Within r2SCAN, LuPd2Au2 [Cmmm] is found to have a density of 15.00 g/cm³, an energy above competing phases of 17 meV/atom, a cohesive energy of 4.60 eV/atom and a states at Fermi level of 0.17 per eV per atom.